According to PBEsol, Si: silicon with 3 Si added, in charge state +2, structure 990ee2 has an E − E_initial of 1.29 eV.